Calculated properties

1. orthorhombic GaSBr in Pmn21, 2D sheet, 1 layer: TASK ionisation energy 7.2 eV